[DFT-PBEsol] VW2CN2 (P-6m2), (11-20) surface, 4.3 Å film: workfunction = 4.37 eV
[EAM (force field)] AgCu3Pd10Mo2 (Amm2, no. 38): transverse elastic wave velocity in the polycrystal = 1.819 km/s, Debye temperature from elastic constants = 249.1 K
[DFT-PBEsol] AlB2-type ZrB2, tungsten substitutional on zirconium, sublattice concentration 1/8: energy of substitution = 2.60 eV
[DFT-PBEsol] bcc Ta: mean density of states in a window of roughly ±0.2 eV centred on EF = 1.334 states/eV per atom, average Fermi velocity = 6.030 10⁵ m/s
[DFT-PBEsol] InSc2Mg (Pmmm, no. 47), (110) facet, 5.2 Å slab: mean density of states in a window of roughly ±0.2 eV centred on EF = 1.629 states/eV per atom
[DFT-PBEsol] Ta7Mo, (100) film, about 9 Å thick ({110} on the underlying cubic axes), with Mn for the outermost Mo: mean distance to the closest neighbouring atom = 2.667 Å, thickness excluding van der Waals radii = 6.883 Å, nearest-neighbour distance from a substitution site to the rest of the slab = 2.482 Å
[DFT (LDA)] AlMnCrTi (F-43m, no. 216), (110) facet, 4.2 Å slab (remark: doubtful): workfunction = 4.14 eV
[HSEsol] AgLaCs2I6, (10-10)-oriented film, ≈7 Å thick, I → Cl substitution at the outermost I sites: theoretical VBM–CBM gap = 3.89 eV
[SevenNet-0 (machine-learned potential)] Co2CsP2 (I4/mmm, no. 139), (100) facet, 12.7 Å slab: γ_surf = 0.67 J/m^2
[DFT-HSE06] LaMg3Ca2 (P4/mmm, no. 123): theoretical VBM–CBM gap = 0.00 eV
[SCAN] SnSi7 (I-42m, no. 121), gallium substitutional on tin, sublattice concentration 1/4 (remark: doubtful: it includes the strain energy of another functional's geometry): energy of substitution = 0.22 eV
[SevenNet-0 (machine-learned potential)] ZrSe (Cmcm, no. 63): Hill shear modulus = 42.52 GPa, Young's modulus (Voigt–Reuss–Hill average) = 110.6 GPa, Poisson's ratio (Voigt–Reuss–Hill average) = 0.301, longitudinal sound velocity vl (polycrystalline) = 4.660 km/s, transverse elastic wave velocity in the polycrystal = 2.486 km/s, Debye temperature from elastic constants = 301.9 K